Simulation summary

According to MVS, substitutional Sn on the Mg site in Mg<sub>2</sub>PdNi in P4/mmm (1 out of 16) has a density of states within about 0.4 eV of the Fermi energy of 0.402 states/eV per atom.
At the GGA-PBEsol level, Ni<sub>3</sub>AuSn<sub>2</sub>Bi in P1 shows a density of states within about 0.4 eV of the Fermi energy of 0.517 states/eV per atom.
At the v2-sregTM level, Pt3SSe2Te3 in Cm shows a density of states within about 0.4 eV of the Fermi energy of 0.302 states/eV per atom.
At the GGA-PBEsol level, Au substituting for Si in BaSi2 in P6/mmm (1 in 24) shows a density of states within about 0.4 eV of the Fermi energy of 0.492 states/eV per atom.
According to rev-vdW-DF2, a neutral Ta vacancy in Ta<sub>2</sub>Pd in Fmmm (27-atom host supercell) has a density of states within about 0.4 eV of the Fermi energy of 0.780 states/eV per atom.
At the r²SCAN level, a neutral N vacancy (next to 4 W) in TiWN<sub>2</sub> in P3m1 (32-atom host supercell) shows a density of states within about 0.4 eV of the Fermi energy of 0.486 states/eV per atom.
At the GGA-PBEsol level, substitutional Cl on the Se site in Sc<sub>4</sub>As<sub>3</sub>Se in Pm-3m (1 out of 4) shows a density of states within about 0.4 eV of the Fermi energy of 0.277 states/eV per atom.
At the r2SCAN-L level, Hf<sub>3</sub>Pt<sub>2</sub>NiAl<sub>3</sub> in P31m shows a density of states within about 0.4 eV of the Fermi energy of 0.356 states/eV per atom.